Computed values

crystal	space group	system	expt.	functional	remark	result
HgW6O18	P6	temperature: 300	-	hybrid DFT (HSE06)	-	lattice thermal conductivity in its best direction at 300 K by the Boltzmann equation in HSE06 8.83 W/(m K); mean lattice thermal conductivity with one isotope of each element at 300 K by the Boltzmann equation in HSE06 5.05 W/(m K); share of the heat-carrying phonons' scattering that is by four-phonon collisions at 300 K by the Boltzmann equation in HSE06 5.0 %; free path beyond which half of the heat is carried at 300 K by the Boltzmann equation in HSE06 12.4 nm; lattice thermal conductivity along a at 300 K by the Boltzmann equation in HSE06 3.12 W/(m K); lattice thermal conductivity along b at 300 K by the Boltzmann equation in HSE06 3.12 W/(m K)
zircon-type ScPO4	I41/amd	temperature: 300	-	hybrid DFT (HSE06)	-	lattice thermal conductivity in its best direction at 300 K by the Boltzmann equation in HSE06 19.77 W/(m K); mean lattice thermal conductivity with one isotope of each element at 300 K by the Boltzmann equation in HSE06 15.19 W/(m K); share of the heat-carrying phonons' scattering that is by four-phonon collisions at 300 K by the Boltzmann equation in HSE06 6.9 %; free path beyond which half of the heat is carried at 300 K by the Boltzmann equation in HSE06 23.9 nm; lattice thermal conductivity along a at 300 K by the Boltzmann equation in HSE06 12.85 W/(m K); lattice thermal conductivity along b at 300 K by the Boltzmann equation in HSE06 12.85 W/(m K)
HfSnO4	P2/c	temperature: 300, grain: 20	-	hybrid DFT (HSE06)	-	lattice thermal conductivity in its best direction at 300 K by the Boltzmann equation in HSE06 18.76 W/(m K); mean lattice thermal conductivity with one isotope of each element at 300 K by the Boltzmann equation in HSE06 16.58 W/(m K); share of the heat-carrying phonons' scattering that is by four-phonon collisions at 300 K by the Boltzmann equation in HSE06 2.6 %; free path beyond which half of the heat is carried at 300 K by the Boltzmann equation in HSE06 82.1 nm; lattice thermal conductivity along a at 300 K by the Boltzmann equation in HSE06 17.24 W/(m K); lattice thermal conductivity along b at 300 K by the Boltzmann equation in HSE06 13.37 W/(m K)
theta-Al2O3	C2/m	temperature: 300, grain: 20	Al2O3 (corundum, R-3c): thermal conductivity 0.3 W/(cm K) (in the basal plane, 298 K)	hybrid DFT (HSE06)	-	lattice thermal conductivity in its best direction at 300 K by the Boltzmann equation in HSE06 47.87 W/(m K); mean lattice thermal conductivity with one isotope of each element at 300 K by the Boltzmann equation in HSE06 36.69 W/(m K); share of the heat-carrying phonons' scattering that is by four-phonon collisions at 300 K by the Boltzmann equation in HSE06 3.2 %; free path beyond which half of the heat is carried at 300 K by the Boltzmann equation in HSE06 49.9 nm; lattice thermal conductivity along a at 300 K by the Boltzmann equation in HSE06 27.36 W/(m K); lattice thermal conductivity along b at 300 K by the Boltzmann equation in HSE06 47.87 W/(m K)
AlNb3O6	P6322	temperature: 300	-	hybrid DFT (HSE06)	-	lattice thermal conductivity in its best direction at 300 K by the Boltzmann equation in HSE06 28.30 W/(m K); mean lattice thermal conductivity with one isotope of each element at 300 K by the Boltzmann equation in HSE06 23.10 W/(m K); share of the heat-carrying phonons' scattering that is by four-phonon collisions at 300 K by the Boltzmann equation in HSE06 1.8 %; free path beyond which half of the heat is carried at 300 K by the Boltzmann equation in HSE06 44.9 nm; lattice thermal conductivity along a at 300 K by the Boltzmann equation in HSE06 28.30 W/(m K); lattice thermal conductivity along b at 300 K by the Boltzmann equation in HSE06 28.30 W/(m K)
Rb3Ca2VMo2O12	C2	-	-	hybrid DFT (HSE06)	-	lattice thermal conductivity in its best direction at 300 K by the Boltzmann equation in HSE06 0.96 W/(m K)
MgMnO2	R-3m	temperature: 300, grain: 20	-	hybrid DFT (HSE06)	without scattering by spins	lattice thermal conductivity in its best direction at 300 K by the Boltzmann equation in HSE06 12.26 W/(m K); mean lattice thermal conductivity with one isotope of each element at 300 K by the Boltzmann equation in HSE06 11.95 W/(m K); lattice thermal conductivity along a at 300 K by the Boltzmann equation in HSE06 12.26 W/(m K); lattice thermal conductivity along b at 300 K by the Boltzmann equation in HSE06 12.26 W/(m K); lattice thermal conductivity along c at 300 K by the Boltzmann equation in HSE06 10.89 W/(m K)
K6NaCaSc(CN2)6	R3m	temperature: 300	-	hybrid DFT (HSE06)	-	lattice thermal conductivity in its best direction at 300 K by the Boltzmann equation in HSE06 1.00 W/(m K); mean lattice thermal conductivity with one isotope of each element at 300 K by the Boltzmann equation in HSE06 0.89 W/(m K); share of the heat-carrying phonons' scattering that is by four-phonon collisions at 300 K by the Boltzmann equation in HSE06 40.1 %; free path beyond which half of the heat is carried at 300 K by the Boltzmann equation in HSE06 3.6 nm; lattice thermal conductivity along a at 300 K by the Boltzmann equation in HSE06 1.00 W/(m K); lattice thermal conductivity along b at 300 K by the Boltzmann equation in HSE06 1.00 W/(m K)
Dy3O4F	R-3m	temperature: 300	-	hybrid DFT (HSE06)	-	lattice thermal conductivity in its best direction at 300 K by the Boltzmann equation in HSE06 3.20 W/(m K); mean lattice thermal conductivity with one isotope of each element at 300 K by the Boltzmann equation in HSE06 2.86 W/(m K); share of the heat-carrying phonons' scattering that is by four-phonon collisions at 300 K by the Boltzmann equation in HSE06 19.2 %; free path beyond which half of the heat is carried at 300 K by the Boltzmann equation in HSE06 8.2 nm; lattice thermal conductivity along a at 300 K by the Boltzmann equation in HSE06 3.20 W/(m K); lattice thermal conductivity along b at 300 K by the Boltzmann equation in HSE06 3.20 W/(m K)
CrMoF6	R-3	temperature: 300	-	hybrid DFT (HSE06)	without scattering by spins	lattice thermal conductivity in its best direction at 300 K by the Boltzmann equation in HSE06 9.57 W/(m K); mean lattice thermal conductivity with one isotope of each element at 300 K by the Boltzmann equation in HSE06 7.58 W/(m K); lattice thermal conductivity along a at 300 K by the Boltzmann equation in HSE06 6.53 W/(m K); lattice thermal conductivity along b at 300 K by the Boltzmann equation in HSE06 6.53 W/(m K); lattice thermal conductivity along c at 300 K by the Boltzmann equation in HSE06 9.57 W/(m K)
AgNiCoO4	P21	temperature: 300	-	hybrid DFT (HSE06)	-	lattice thermal conductivity in its best direction at 300 K by the Boltzmann equation in HSE06 65.70 W/(m K); mean lattice thermal conductivity with one isotope of each element at 300 K by the Boltzmann equation in HSE06 48.92 W/(m K); share of the heat-carrying phonons' scattering that is by four-phonon collisions at 300 K by the Boltzmann equation in HSE06 7.2 %; free path beyond which half of the heat is carried at 300 K by the Boltzmann equation in HSE06 56.5 nm; lattice thermal conductivity along a at 300 K by the Boltzmann equation in HSE06 65.70 W/(m K); lattice thermal conductivity along b at 300 K by the Boltzmann equation in HSE06 10.69 W/(m K)
GaVO3	P-1	temperature: 300	-	hybrid DFT (HSE06)	without scattering by spins	lattice thermal conductivity in its best direction at 300 K by the Boltzmann equation in HSE06 40.22 W/(m K); mean lattice thermal conductivity with one isotope of each element at 300 K by the Boltzmann equation in HSE06 26.50 W/(m K); lattice thermal conductivity along a at 300 K by the Boltzmann equation in HSE06 40.20 W/(m K); lattice thermal conductivity along b at 300 K by the Boltzmann equation in HSE06 19.99 W/(m K); lattice thermal conductivity along c at 300 K by the Boltzmann equation in HSE06 19.82 W/(m K)
ZnAlON	Pna21	-	-	hybrid DFT (HSE06)	-	lattice thermal conductivity in its best direction at 300 K by the Boltzmann equation in HSE06 19.76 W/(m K)
TaSbO5	Cc	temperature: 300	-	hybrid DFT (HSE06)	-	lattice thermal conductivity in its best direction at 300 K by the Boltzmann equation in HSE06 17.96 W/(m K); mean lattice thermal conductivity with one isotope of each element at 300 K by the Boltzmann equation in HSE06 13.81 W/(m K); share of the heat-carrying phonons' scattering that is by four-phonon collisions at 300 K by the Boltzmann equation in HSE06 3.0 %; free path beyond which half of the heat is carried at 300 K by the Boltzmann equation in HSE06 79.4 nm; lattice thermal conductivity along a at 300 K by the Boltzmann equation in HSE06 10.02 W/(m K); lattice thermal conductivity along b at 300 K by the Boltzmann equation in HSE06 14.16 W/(m K)
TlBaLaSc2Se2S4	Cc	temperature: 300	-	hybrid DFT (HSE06)	-	lattice thermal conductivity in its best direction at 300 K by the Boltzmann equation in HSE06 0.88 W/(m K); mean lattice thermal conductivity with one isotope of each element at 300 K by the Boltzmann equation in HSE06 0.64 W/(m K); share of the heat-carrying phonons' scattering that is by four-phonon collisions at 300 K by the Boltzmann equation in HSE06 12.0 %; free path beyond which half of the heat is carried at 300 K by the Boltzmann equation in HSE06 13.3 nm; lattice thermal conductivity along a at 300 K by the Boltzmann equation in HSE06 0.73 W/(m K); lattice thermal conductivity along b at 300 K by the Boltzmann equation in HSE06 0.44 W/(m K)
BaCu2O4	C2/m	temperature: 300	-	hybrid DFT (HSE06)	-	lattice thermal conductivity in its best direction at 300 K by the Boltzmann equation in HSE06 23.71 W/(m K); mean lattice thermal conductivity with one isotope of each element at 300 K by the Boltzmann equation in HSE06 9.33 W/(m K); share of the heat-carrying phonons' scattering that is by four-phonon collisions at 300 K by the Boltzmann equation in HSE06 15.4 %; free path beyond which half of the heat is carried at 300 K by the Boltzmann equation in HSE06 12.0 nm; lattice thermal conductivity along a at 300 K by the Boltzmann equation in HSE06 1.49 W/(m K); lattice thermal conductivity along b at 300 K by the Boltzmann equation in HSE06 23.71 W/(m K)